According to WC, MoPb₃O₆ in C2/m ((001) biaxial strain, ε = -3%) has a theoretical minimum vertical band gap of 1.059 eV.
According to r²SCAN, Sn in Cmcm (remark: doubtful: it relaxed to a cell whose proportions differ from the given one's by over 8%) has a DOS near E_F (about ±0.4 eV) of 0.521 states/eV per atom.
According to PBEsol, NiIrMo₂Si₂ in F4̄3m has a cell volume per atom of 15.2 Å3/atom.
According to HSE06, InB₃N₄ in Amm2 ((010) biaxial strain, ε = +0.75%) has a theoretical minimum vertical band gap of 2.212 eV, a directional harmonic mean hole mass ⟨1/m_h*⟩⁻¹ of 0.754 m₀, a total energy per atom referenced to zero strain of 1.711 meV atom⁻¹ and an average in-plane normal stress (+ tensile, − compressive) of 3.918 GPa.
At the TASK level, CBr₂Se₄ in Pna2₁ (under an applied pressure of 0.5 GPa) shows a theoretical minimum vertical band gap of 2.149 eV.
At the r²SCAN level, CuTiB in Cmcm shows a DOS near E_F (about ±0.2 eV) of 0.342 states/eV per atom and a total energy with respect to the P3̄m1 structure of -174.2 meV atom⁻¹.
At the WC level, PbTe in Pm-3m shows a DOS near E_F (about ±0.2 eV) of 0.615 states/eV per atom and an average Fermi velocity of 6.597 10⁵ m/s.
According to r²SCAN, La4Ge2SSe in Cmmm (at 1 GPa) has a unit-cell parameter a of 8.654 Å, a lattice constant b of 12.20 Å, a lattice parameter c of 4.324 Å, a mass density of 5.906 g/cc, an average nearest-neighbor distance ⟨d_NN⟩ of 3.037 Å and a minimum first-shell coordination distance d_min of La of 3.022 Å.